## N vacancy with added H and F near the interface of Al2O3 on GaN(0001), 1.5 Å deep in GaN, interface 1, Ga-face (0001) GaN/Al₂O₃
HSE06 results
remark: one site in one model; the defect moves or rebonds away from this site; includes a wider rearrangement of the stack; not checked against measurements
Eb relative to isolated H and F atoms (positive if bound), charge state q = +1 before and after binding: 5.73 eV
binding energy (positive if bound) relative to a free H atom and a free F atom (Fermi level at the CBM of GaN): 6.48 eV

## a Ge vacancy near the interface of Al2O3 on Ge(001), 3.3 Å into the Ge from interface 1, the upper (001) face of Ge against Al2O3, at a site bonded to 4 Ge
HSE06 results
remark: one site in one model; shallow levels aren't counted; includes a wider rearrangement of the stack; the defect moves or rebonds away from this site; its rebonding leaves an atom further out short of a bond; a charge may be bound only by the small cell
charge state of lowest formation energy with EF at the germanium valence band edge: 0.00 e
thermodynamically stable charge state for EF at the Ge CBM: -2 e

## A-type La₂O₃, (Zr_La–V_O) defect complex, q = +1, O site (6 × La, 2.73 Å)
r²SCAN results
remark: such values missed their lab check
initial-state shift in O 1s core-electron binding energy (ΔCEBE) from its perfect-crystal value, for a single atom 2.1 Å from the defect center: 0.38 eV
initial-state shift in O 1s core-electron binding energy (ΔCEBE) from its perfect-crystal value, for a single atom 2.2 Å from the defect center: 0.49 eV
initial-state shift in O 1s core-electron binding energy (ΔCEBE) from its perfect-crystal value, for a single atom 2.6 Å from the defect center: 0.28 eV
initial-state shift in O 1s core-electron binding energy (ΔCEBE) from its perfect-crystal value, for a single atom 3.2 Å from the defect center: 0.31 eV
initial-state shift in O 1s core-electron binding energy (ΔCEBE) from its perfect-crystal value, for a single atom 3.3 Å from the defect center: 0.03 eV
initial-state O 1s core-level binding-energy shift relative to the perfect crystal (single atom 3.4 Å from the defect center, lower value of the 2 inequivalent sites at that distance): 0.00 eV

## gaseous Ir(acac)(CO), name: (acetylacetonato)(carbonyl)iridium
G0W0@ωB97X-D3(BJ)//ωB97X-D3(BJ) results
remark: not checked against measurements
IE of occupied level 7, numbered from the top with degenerate levels merged: 12.1 eV
IE of occupied level 8, numbered from the top with degenerate levels merged: 13.2 eV
IE of occupied level 9, numbered from the top with degenerate levels merged: 13.6 eV
IE of occupied level 10, numbered from the top with degenerate levels merged: 14.1 eV
IE of occupied level 11, numbered from the top with degenerate levels merged: 14.3 eV
IE of occupied level 12, numbered from the top with degenerate levels merged: 14.7 eV